Simulation summary

compound  space group  theory  bulk modulus [GPa]
Sc5Ga6  Cmmm  r²SCAN  80